ZrSSe, freestanding sheet, bilayer, 180° twist, Se on top of Zr by PET-MAD-S 1.6+D3(BJ) (machine-learned potential) -> interlayer binding energy of the bilayer 0.334 J/m²
TiTaWVC2 (Pm), 1 + 1 superlattice by r2SCAN -> calculated density 10.81 g/cc, mean nearest-neighbor separation 2.098 Å, cell parameter a 4.765 Å, lattice parameter b 3.023 Å, c 5.197 Å, β angle of the conventional unit cell 90.53 °
ordered Si0.5Ge0.5Te0.5S1.5 (#3), 2:2 superlattice by PBE -> E_form -0.34 eV per atom
PtNiSi2 (#31) by LDA (remark: doubtful: the average over energy may be far from the value at the Fermi level itself, and can even change the other way) -> electronic density of states near the Fermi level (within about 0.4 eV) 0.297 states/eV per atom
LiGaSe2 (#164) by HSE06 -> calculated band gap 1.44 eV [observed: LiGaSe2 (Pna21): band gap 3.65 eV (single crystal, 298 K)]
Fe2NiB3 (#63) by PBE (remark: doubtful: the average over energy may be far from the value at the Fermi level itself, and can even change the other way) -> electronic density of states near the Fermi level (within about 0.4 eV) 0.549 states/eV per atom, DOS spin polarization near E_F -21.76 %
ordered Zn0.5Hg0.5HfO3 (#148), 2:2 superlattice by PBEsol -> calculated band gap 1.89 eV
ordered In0.5Ga0.5Se0.5Te0.5, freestanding sheet, bilayer, 180° twist, Te on top of Se by HSEsol -> calculated lowest direct bandgap 1.858 eV